GaPd2Tb (#62) by r²SCAN → abs(CQ) for Ga 20.6 MHz, highest Ga NQR frequency 10.3 MHz
RuTaSrAs2 (#119) by r²SCAN → main component Vzz of the EFG tensor at As 8.68 ×10²¹ V/m², electric field gradient asymmetry η at the arsenic nucleus 0.29, abs(CQ) for As 65.2 MHz, highest As NQR frequency 33.1 MHz